Formula & Space group & System & Functional & Remark & Result \\
\hline
Lu2O2Se & P-3m1 & (11-20) surface, 5.6 Å film & HSE06 & - & avg. NN distance rNN 2.301 Å; film thickness (nucleus to nucleus) 4.236 Å; minimum distance between any two atoms 2.120 Å \\
chalcopyrite CdSiAs2 & I-42d & S substituting for As, 1 in 16 & GGA-PBEsol & - & ΔE_sub 0.21 eV \\
TiHfS4 & P2_1/m, No. 11 & point defect Vac_S^{×} (next to 3 Ti), 36-atom cell, chemical potentials of the pure elements & r2SCAN+rVV10 & doubtful: it includes the strain energy of another functional's geometry & formation enthalpy 2.26 eV \\
Ti2As & P31m, No. 157 & point defect Zr_Ti (12-fold site), 1 of 18 replaced & r²SCAN & - & ΔE_sub 0.59 eV \\
RuTa2N3 & P-62m, No. 189 & - & GGA-PBEsol & - & B0 335 GPa \\
NbTi2Mg(110) slab & P4/mmm, No. 123 & 11.7 Å thin film & optB88-vdW & doubtful: it includes the strain energy of another functional's geometry & γ_surf 1.75 J/m2 \\
Ni9Sc2Ba & R-3m, No. 166 & point defect Lu_Sc, doped with 12.5% lutetium & SOGGA & - & near-Fermi-level density of states (DOS, window half-width ≈ 0.4 eV) 1.072 states/eV per atom; spin polarization near the Fermi level -9.96 %; largest atomic spin magnetic moment 0.118 μB \\
PdN2O6 & - & 2D form & GGA-PBEsol & - & ionization potential 6.97 eV \\